Computed values

At the GGA-PBEsol level, tetragonal MgBeSn2As4 (space group I-4, No. 82) shows a ΔEf of -0.19 eV per atom.

According to r²SCAN, trigonal La3YSe6 (space group P3m1, No. 156) has a ΔEf of -2.21 eV per atom.

At the PET-OMat-S (machine-learned potential) level, Al7As5Sb2 (space group R3m) shows a ΔEf of -0.36 eV per atom.

At the r²SCAN level, monoclinic Tl2SnPbTe3 (space group Cm, No. 8) shows a ΔEf of -0.34 eV per atom.

At the MACE-MPA-0 (machine-learned potential) level, MnFe7 (space group Fm-3m) shows a ΔEf of 0.08 eV per atom.

At the RPA@PBEsol level, FeZn (space group Pm-3m) (remark: doubtful: it includes the strain energy of another functional's geometry) shows a ΔEf of 0.07 eV per atom.

At the SevenNet-0 (machine-learned potential) level, tetragonal Ge4AsP3 (space group I4mm, No. 107) shows a ΔEf of 0.01 eV per atom.

According to r²SCAN, tetragonal Ca6MgCd3InGa (space group I4mm, No. 107) has a ΔEf of -0.37 eV per atom.

According to HSE, tetragonal CoNi2Ge3 (space group P4/mmm, No. 123) has a ΔEf of -0.01 eV per atom.

According to RPA@PBEsol, Nb3CrC4 (space group Pm-3m) (remark: doubtful: it includes the strain energy of another functional's geometry) has a ΔEf of -0.41 eV per atom.

According to DFT-LDA, orthorhombic Ti3Pt2PdCu2Al (space group Amm2, No. 38) (remark: doubtful: it includes the strain energy of another functional's geometry) has a ΔEf of -0.64 eV per atom.

At the GGA-PBEsol level, orthorhombic LaCoSi2 (space group Cmcm, No. 63) shows a ΔEf of -0.78 eV per atom.

According to r²SCAN, tetragonal ScAlGe (space group I4/mmm, No. 139) has a ΔEf of -0.65 eV per atom.

According to PET-OMat-S (machine-learned potential), Ba3S2Se (space group P-3m1) has a ΔEf of -2.07 eV per atom.

According to GGA-PBEsol, Ca2Mg4PdPt3 (space group Amm2) has a ΔEf of -0.68 eV per atom.

At the GGA-PBEsol level, tetragonal Ba2ZnIn (space group P4/mmm, No. 123) shows a ΔEf of -0.27 eV per atom.